First-principles data

5-layer stack of InSe in AbbA CaaC AbbA CaaC AbbA stacking, sites lettered from the bottom, anions in capitals / rev-vdW-DF2 (remark: not checked against measurements) / lattice constant set equal to that of the freestanding monolayer 4.035 Å / interlayer binding energy Eb per interface 15.86 meV/Å² / potential step (top vacuum minus bottom vacuum) 0.0 mV / out-of-plane polarization P_2D (positive upward) 0.000 pC/m
a parallel bilayer of H-MoTe2 sliding from AbA BcB to AbA CaC stacking, at +4% biaxial strain, sites lettered from the bottom, anions in capitals / optB86b-vdW (remark: not checked against measurements) / fixed lattice constant (a = (1 + ε)a_monolayer at the applied strain ε) 3.659 Å / change in the electrostatic potential step (top vacuum minus bottom vacuum) 151.6 mV / switchable 2D polarization (half the absolute change in out-of-plane dipole moment per unit area) 0.671 pC/m / 2D stiffness coefficient C11 of a single layer 66.0 N/m / 2D stiffness coefficient C12 of a single layer 16.3 N/m
5-layer stack of MoS2 in AbA BcB CaC AcA CbC stacking, sites lettered from the bottom, anions in capitals / r2SCAN+rVV10 / lattice constant set equal to that of the freestanding monolayer 3.171 Å
bilayer of GaSe-type In2SSe (Se-In-In-S from the bottom) on InSe sliding from AbbA BaaB to AbbA CbbC stacking, sites lettered from the bottom, anions in capitals, strained to a common lattice / r2SCAN+rVV10 (remark: not checked against measurements) / lattice constant 3.966 Å / isotropic in-plane strain imposed on the InSe layer -0.97 % / biaxial strain of the GaSe-type In2SSe (Se-In-In-S from the bottom) layer 0.93 % / magnitude of the electrostatic potential step across a lone GaSe-type In2SSe layer on this lattice 0.169 V / change in the electrostatic potential step (top vacuum minus bottom vacuum) -0.4 mV / switchable 2D polarization (half the absolute change in out-of-plane dipole moment per unit area) 0.002 pC/m
stack of α-In2Se3-type Ga2Se3 (fourfold side down), α-In2Se3-type Ga2Se3 (fourfold side down) and α-In2Se3-type Ga2Se3 (fourfold side up) (bottom to top) in AbBcA BcCaB CbAaC stacking, sites lettered from the bottom, anions in capitals / optB86b-vdW (remark: not checked against measurements) / lattice constant set equal to that of the freestanding monolayer 3.800 Å
1L-Ga2S3 (α-In2Se3 type), at -1% biaxial strain, relaxed from a polar start, fourfold metal below and sixfold above / LDA (remark: not checked against measurements) / lattice constant 3.519 Å / height difference h between the uppermost and lowermost atomic planes 5.91 Å / height of the middle anion above the metals' mean 0.331 Å / out-of-plane polarization P_2D (positive upward) -13.61 pC/m / V(top vacuum) − V(bottom vacuum) -1.537 V / mean in-plane 2D stress (positive if tensile) -1.62 N/m
5-layer stack of BN in Ab Bc Ab Bc Cb stacking, sites lettered from the bottom, anions in capitals / LDA (remark: not checked against measurements) / lattice constant set equal to that of the freestanding monolayer 2.489 Å / potential step (top vacuum minus bottom vacuum) 150.1 mV / out-of-plane polarization P_2D (positive upward) 1.329 pC/m
a parallel bilayer of MoSe2 sliding from AbA BcB to AbA CaC stacking, at -4% biaxial strain, sites lettered from the bottom, anions in capitals / optB86b-vdW (remark: not checked against measurements) / fixed lattice constant (a = (1 + ε)a_monolayer at the applied strain ε) 3.159 Å / change in the electrostatic potential step (top vacuum minus bottom vacuum) 71.8 mV / switchable 2D polarization (half the absolute change in out-of-plane dipole moment per unit area) 0.318 pC/m / 2D stiffness coefficient C11 of a single layer 158.5 N/m / 2D stiffness coefficient C12 of a single layer 31.7 N/m
a 5-layer stack of WS2 in AbA CaC AbA CaC AcA stacking, sites lettered from the bottom, anions in capitals / optB86b-vdW (remark: not checked against measurements) / lattice constant set equal to that of the freestanding monolayer 3.168 Å / interlayer binding energy Eb per interface 25.18 meV/Å² / potential step (top vacuum minus bottom vacuum) 57.4 mV / out-of-plane polarization P_2D (positive upward) 0.508 pC/m
an antiparallel bilayer of PtS2 sliding from AbC AcB to AbC BaC stacking, sites lettered from the bottom, anions in capitals / optB86b-vdW (remark: not checked against measurements) / lattice constant set equal to that of the freestanding monolayer 3.544 Å / change in the electrostatic potential step (top vacuum minus bottom vacuum) -205.2 mV / switchable 2D polarization (half the absolute change in out-of-plane dipole moment per unit area) 0.908 pC/m / 2D stiffness coefficient C11 of a single layer 86.7 N/m / 2D stiffness coefficient C12 of a single layer 24.2 N/m
stack of MoS2, WS2 and WS2 (bottom to top) in AbA BcB CaC stacking, sites lettered from the bottom, anions in capitals, strained to a common lattice / LDA (remark: not checked against measurements) / lattice constant 3.127 Å / potential step (top vacuum minus bottom vacuum) -118.5 mV / out-of-plane polarization P_2D (positive upward) -1.049 pC/m
a stack of α-In2Se3 (fourfold side up), α-In2Se3 (fourfold side down) and α-In2Se3 (fourfold side down) (bottom to top) in AcBbA CbBaC AbBcA stacking, sites lettered from the bottom, anions in capitals / optB86b-vdW (remark: not checked against measurements) / lattice constant set equal to that of the freestanding monolayer 4.047 Å
5-layer WSe2 with AbA CaC AbA CaC AbA stacking, sites lettered from the bottom, anions in capitals / LDA (remark: not checked against measurements) / lattice constant set equal to that of the freestanding monolayer 3.252 Å / potential step (top vacuum minus bottom vacuum) 0.0 mV / out-of-plane polarization P_2D (positive upward) 0.000 pC/m
monolayer MoSe2 sandwiched between two WSe2 monolayers with the bottom-to-top stacking sequence AbA CaC AcA, sites lettered from the bottom, anions in capitals, strained to a common lattice / rev-vdW-DF2 (remark: not checked against measurements) / lattice constant 3.297 Å / interlayer binding energy Eb per interface 22.76 meV/Å² / potential step (top vacuum minus bottom vacuum) 53.1 mV / out-of-plane polarization P_2D (positive upward) 0.470 pC/m
parallel bilayer of WSi2N4 sliding from AbBcBbA BcCaCcB to AbBcBbA CaAbAaC stacking, sites lettered from the bottom, anions in capitals / LDA (remark: not checked against measurements) / lattice constant set equal to that of the freestanding monolayer 2.885 Å / change in the electrostatic potential step (top vacuum minus bottom vacuum) -277.3 mV / switchable 2D polarization (half the absolute change in out-of-plane dipole moment per unit area) 1.228 pC/m / energy barrier for interlayer sliding 9.97 meV per unit cell / E_barrier/A for interlayer sliding 1.383 meV/Å² / maximum shear stress along the interlayer sliding path 421 MPa
bilayer of WSSe (S-W-Se from the bottom) on MoSe2 sliding from AbA BcB to AbA CaC stacking, sites lettered from the bottom, anions in capitals, strained to a common lattice / LDA (remark: not checked against measurements) / lattice constant 3.216 Å / change in the electrostatic potential step (top vacuum minus bottom vacuum) 166.2 mV / switchable 2D polarization (half the absolute change in out-of-plane dipole moment per unit area) 0.736 pC/m / sliding barrier (out of AbA BcB stacking) 23.55 meV per unit cell / sliding barrier per area (out of AbA BcB stacking) 2.630 meV/Å² / energy barrier for sliding out of AbA CaC stacking 15.84 meV per unit cell